DFT results

Formula; Space group; System; Functional; Result
orthorhombic TaRu; Cmmm, No. 65; -; HSE06; "density of states within about 0.2 eV of the Fermi energy 0.628 states/eV per atom; average electron speed at the Fermi level 5.380 10⁵ m/s"
rhombohedral Sr₄Ga₂Al; R-3m, No. 166; -; PBEsol; "lowest zone-center optical phonon frequency (negative if imaginary) 67.35 cm^-1; phonon-induced electrical resistivity parallel to the basal plane at room temperature 112.7 μΩ·cm; phonon-induced electrical resistivity in the c direction at room temperature 127.4 μΩ·cm; electron-phonon mass enhancement parameter λ 0.594; electron mean free path at room temperature 2.609 nm"
tetragonal Zn₂SnSiN₄; I-4, No. 82; -1% biaxial strain in the (001) plane; r2SCAN; "E_strain 1.672 meV per atom; half-trace of the in-plane stress tensor (compression negative) -2.307 GPa"
monoclinic Hf₂GeS₄Se₂; Cm, No. 8; -; r2SCAN+D3(BJ); average nearest-neighbor distance at the 6-coordinate Ge site 2.549 Å